Calculated properties

1. interface of InP with Ga₀.₅In₀.₅As, strained to In₀.₈₁₂₅Al₀.₁₈₇₅P (001): HSE06+SOC electron barrier from the first layer into the second -0.253 eV, hole barrier from the first layer into the second -0.440 eV, calculated first layer's gap 1.41 eV, calculated second layer's gap 0.711 eV
2. interface of InSb₀.₂₅As₀.₇₅ with Ga₀.₂₅In₀.₇₅As, strained to InAs (001): HSE06+SOC electron barrier from the first layer into the second -0.0577 eV, hole barrier from the first layer into the second 0.221 eV, calculated first layer's gap 0.0625 eV, calculated second layer's gap 0.226 eV
3. interface of AlSb with AlSb₀.₈₁₂₅As₀.₁₈₇₅, strained to In₀.₃₁₂₅Ga₀.₆₈₇₅Sb (001): HSE06+SOC electron barrier from the first layer into the second -0.186 eV, hole barrier from the first layer into the second 0.00829 eV, calculated first layer's gap 1.41 eV, calculated second layer's gap 1.23 eV
4. GaSb/In0.875Ga0.125As0.8125Sb0.1875 on GaSb(001): HSE06+SOC electron barrier from the first layer into the second -0.837 eV, hole barrier from the first layer into the second 0.395 eV, calculated first layer's gap 0.589 eV, calculated second layer's gap 0.147 eV
5. interface of GaAs with GaP₀.₁₈₇₅As₀.₈₁₂₅, strained to GaAs (001): HSE06+SOC electron barrier from the first layer into the second 0.0983 eV, hole barrier from the first layer into the second 0.0568 eV, calculated first layer's gap 1.30 eV, calculated second layer's gap 1.46 eV
6. interface of Ga₀.₆₈₇₅In₀.₃₁₂₅As with InP₀.₃₇₅As₀.₆₂₅, strained to InP (110): HSE06+SOC electron barrier from the first layer into the second 0.120 eV, hole barrier from the first layer into the second 0.0691 eV, calculated first layer's gap 0.537 eV, calculated second layer's gap 0.726 eV
7. interface of Al₀.₁₂₅In₀.₈₇₅As with InP₀.₅₆₂₅As₀.₄₃₇₅, strained to In₀.₆₂₅Al₀.₃₇₅As (001): HSE06+SOC electron barrier from the first layer into the second 0.0869 eV, hole barrier from the first layer into the second 0.205 eV, calculated first layer's gap 0.592 eV, calculated second layer's gap 0.884 eV
8. interface of Ga₀.₈₇₅In₀.₁₂₅As with GaAs, strained to GaAs (001): HSE06+SOC electron barrier from the first layer into the second 0.151 eV, hole barrier from the first layer into the second 0.0639 eV, calculated first layer's gap 1.09 eV, calculated second layer's gap 1.30 eV
9. interface of Sr₀.₅Ba₀.₅ZrO₃ with Y₀.₅La₀.₅LuO₃, strained to SrZr₀.₂₅Sn₀.₇₅O₃ (001): a dielectric-dependent hybrid+SOC (remark: this method failed a lab check: barrier for electrons) electron barrier from the first layer into the second 1.95 eV
10. interface of AlP with Al₀.₂₅In₀.₇₅P, strained to GaAs (001): HSE06+SOC electron barrier from the first layer into the second 0.475 eV, hole barrier from the first layer into the second -0.359 eV, calculated first layer's gap 1.89 eV, calculated second layer's gap 2.00 eV
11. interface of Zn₀.₁₈₇₅Cd₀.₃₁₂₅Mg₀.₅Se with MgS₀.₃₇₅Se₀.₀₆₂₅Te₀.₅₆₂₅, strained to Hg₀.₅Cd₀.₅Se (001): HSE06+SOC electron barrier from the first layer into the second 0.800 eV, hole barrier from the first layer into the second -0.240 eV, calculated first layer's gap 2.32 eV, calculated second layer's gap 2.88 eV
12. interface of GaSb with Ga₀.₉₃₇₅Al₀.₀₆₂₅Sb, strained to Al₀.₆₂₅Ga₀.₃₇₅Sb (001): HSE06+SOC electron barrier from the first layer into the second 0.0193 eV, hole barrier from the first layer into the second 0.0355 eV, calculated first layer's gap 0.518 eV, calculated second layer's gap 0.573 eV
13. interface of Ge with Ge₀.₄₀₆₂₅Si₀.₅₉₃₇₅, strained to Ge (001): HSE06+SOC electron barrier from the first layer into the second -0.432 eV, hole barrier from the first layer into the second 0.330 eV, calculated first layer's gap 0.716 eV, calculated second layer's gap 0.614 eV
14. interface of In₀.₂₅Ga₀.₇₅As₀.₁₂₅P₀.₈₇₅ with Ga₀.₇₅Al₀.₂₅As, strained to GaAs (001): HSE06+SOC electron barrier from the first layer into the second -0.0632 eV, hole barrier from the first layer into the second -0.192 eV, calculated first layer's gap 1.88 eV, calculated second layer's gap 1.62 eV
15. interface of AlN with Ga₀.₈₁₂₅Al₀.₁₈₇₅N, strained to AlN (0001): HSE06+SOC electron barrier from the first layer into the second -1.21 eV, calculated first layer's gap 5.64 eV, calculated second layer's gap 3.69 eV
16. interface of In₀.₆₂₅Ga₀.₃₇₅As₀.₈₇₅Sb₀.₁₂₅ with GaSb, strained to GaSb (001): HSE06+SOC electron barrier from the first layer into the second 0.849 eV, hole barrier from the first layer into the second -0.365 eV, calculated first layer's gap 0.106 eV, calculated second layer's gap 0.589 eV
17. interface of Sn0.125Si0.875 with Ge0.625Si0.375, strained to Sn0.125Si0.875 (001): HSE06+SOC electron barrier from the first layer into the second 0.279 eV, hole barrier from the first layer into the second -0.172 eV, calculated first layer's gap 0.829 eV, calculated second layer's gap 0.936 eV
18. interface of In₀.₀₆₂₅Al₀.₉₃₇₅As₀.₆₂₅Sb₀.₃₇₅ with In₀.₁₈₇₅Al₀.₃₁₂₅Ga₀.₅As, strained to InP (110): HSE06+SOC electron barrier from the first layer into the second -0.563 eV, hole barrier from the first layer into the second 0.0156 eV, calculated first layer's gap 1.58 eV, calculated second layer's gap 1.03 eV
19. interface of Ga0.25In0.75As with Ga0.6875Al0.3125Sb, strained to Ga0.25In0.75As (001): HSE06+SOC electron barrier from the first layer into the second 1.16 eV, hole barrier from the first layer into the second -0.630 eV, calculated first layer's gap 0.423 eV, calculated second layer's gap 0.955 eV
20. interface of YScO₃ with CaHfO₃, strained to KTaO₃ (001): a dielectric-dependent hybrid+SOC (remark: this method failed a lab check: barrier for electrons) electron barrier from the first layer into the second -0.386 eV
21. Ba0.5Pb0.5TiO3/KTa0.25Nb0.75O3 on Ba0.5Pb0.5Zr0.5Ge0.5O3(001): a dielectric-dependent hybrid+SOC (remark: this method failed a lab check: barrier for electrons) electron barrier from the first layer into the second -0.333 eV
22. interface of AlP₀.₄₃₇₅As₀.₅₆₂₅ with GaAs, strained to GaAs (001): HSE06+SOC electron barrier from the first layer into the second 0.120 eV, hole barrier from the first layer into the second -0.730 eV, calculated first layer's gap 1.91 eV, calculated second layer's gap 1.30 eV
23. GaAs/GaAs0.125P0.875 on GaAs(110): HSE06+SOC electron barrier from the first layer into the second 0.132 eV, hole barrier from the first layer into the second 0.284 eV, calculated first layer's gap 1.30 eV, calculated second layer's gap 1.72 eV
24. interface of AlSb₀.₈₁₂₅As₀.₁₈₇₅ with In₀.₅Al₀.₅As₀.₃₁₂₅Sb₀.₆₈₇₅, strained to In₀.₃₁₂₅Ga₀.₆₈₇₅Sb (001): HSE06+SOC electron barrier from the first layer into the second -0.270 eV, hole barrier from the first layer into the second -0.104 eV, calculated first layer's gap 1.23 eV, calculated second layer's gap 0.856 eV
25. interface of Ga₀.₁₂₅In₀.₈₇₅P with InP₀.₇₅As₀.₂₅, strained to InP (001): HSE06+SOC electron barrier from the first layer into the second -0.127 eV, hole barrier from the first layer into the second -0.125 eV, calculated first layer's gap 1.35 eV, calculated second layer's gap 1.09 eV
26. interface of Ga₀.₁₂₅In₀.₈₇₅As with InP, strained to InP (001): HSE06+SOC electron barrier from the first layer into the second 0.460 eV, hole barrier from the first layer into the second 0.555 eV, calculated first layer's gap 0.369 eV, calculated second layer's gap 1.38 eV
27. Al0.5625Ga0.4375N/Al0.75Ga0.25N on Al0.5625Ga0.4375N(0001): HSE06+SOC electron barrier from the first layer into the second 0.275 eV, calculated first layer's gap 4.47 eV, calculated second layer's gap 4.83 eV
28. interface of InP with In₀.₆₂₅Ga₀.₃₇₅As₀.₁₂₅P₀.₈₇₅, strained to InP (001): HSE06+SOC electron barrier from the first layer into the second 0.0295 eV, hole barrier from the first layer into the second -0.181 eV, calculated first layer's gap 1.38 eV, calculated second layer's gap 1.23 eV
29. interface of CdSe with Mg₀.₄₃₇₅Zn₀.₅₆₂₅Te, strained to ZnTe (110): HSE06+SOC electron barrier from the first layer into the second 1.52 eV, hole barrier from the first layer into the second -0.585 eV, calculated first layer's gap 1.38 eV, calculated second layer's gap 2.32 eV
30. interface of InP₀.₃₁₂₅As₀.₆₈₇₅ with InP₀.₈₇₅As₀.₁₂₅, strained to InAs₀.₅P₀.₅ (110): HSE06+SOC electron barrier from the first layer into the second 0.170 eV, hole barrier from the first layer into the second 0.251 eV, calculated first layer's gap 0.630 eV, calculated second layer's gap 1.05 eV
31. interface of Ga₀.₃₁₂₅In₀.₆₈₇₅As with In₀.₉₃₇₅Al₀.₀₆₂₅As₀.₂₅P₀.₇₅, strained to In₀.₅Al₀.₅As (001): HSE06+SOC electron barrier from the first layer into the second 0.373 eV, hole barrier from the first layer into the second 0.375 eV, calculated first layer's gap 0.479 eV, calculated second layer's gap 1.23 eV
32. interface of Ga₀.₉₃₇₅Al₀.₀₆₂₅As with Ge, strained to AlAs (110): HSE06+SOC (remark: this method failed a lab check: barrier for electrons) electron barrier from the first layer into the second -0.0401 eV